DFT results

hydroxylated α-Al2O3(0001) surface with 15.3 bridging OH groups per nm², surface Al atom (bonded to 5 O; 1.4 Å below the adsorbate-free surface's top heavy atom) beside intact adsorbed NbCl5, surface coverage 0.73 nm⁻²
functional: r2SCAN ΔSCF on r2SCAN+rVV10 geometries
remark: its lab check passed, but had no case like this; a bond of the surface opens
Al 2p3/2 core-level shift with respect to the substrate line: 0.43 eV
initial-state term of ΔE_B(Al 2p3/2) relative to the substrate line: 0.30 eV
final-state (screening) contribution to the Al 2p3/2 binding energy shift from the substrate line: 0.13 eV

AlN(0001) slab with a mixed top termination of 75% Al–OH and 25% Al–H2O, Al atom (bonded to 3 Cl, and to 3 O of the surface) of intact adsorbed AlCl3, surface coverage 1.00 nm⁻²
functional: PBEsol ΔSCF on r2SCAN+rVV10 geometries
remark: not checked against measurements; the slab has an unscreened polarization field; the surface is metastable, as it has a lower form; a bond of the surface opens
ΔBE(Al 2p3/2) vs. gas-phase AlCl3 (reference Al bonded to 3 Cl): -3.38 eV